DFT results

regular Si atom (as a self-trapping site) near the interface of monoclinic HfO2(001) on amorphous SiO2, 0.6 Å into the amorphous SiO2 from interface 1, at a site bonded to 4 O by HISS (remark: one site in one model; includes a wider rearrangement of the stack; the carrier is trapped on other atoms nearby; the same calculation in HSE06 missed its lab check) -> Hubbard U of the defect level, U_eff, with q = -1 as the middle charge state -0.92 eV
a-InGaZnO4 (cooling rate 270 K/ps), In atom (bonded to 5 O at 2.02 to 2.32 Å), defect-free, quenched sample 6 by r²SCAN with semicore states (remark: such values missed their lab check, which had only other elements; a learned potential made the glass) -> QCC C_Q for In-115 211 MHz